Simulation summary

Cr1 Mn2 O6 Zn1 (R3, #146)
functional: DFT (PBEsol)
formation energy: -1.8 eV per atom